Calculated properties

formula & symmetry & functional & Sc 3d partial density of states at the Fermi level per eV per Sc atom & Ni 3d partial density of states at the Fermi level per eV per Ni atom & In 5s partial density of states at the Fermi level per eV per In atom & In 5p partial density of states at the Fermi level per eV per In atom \\
\hline
ScNiIn$_{2}$ & I4/mmm & r2SCAN & 0.86 & 0.78 & 0.059 & 0.37 \\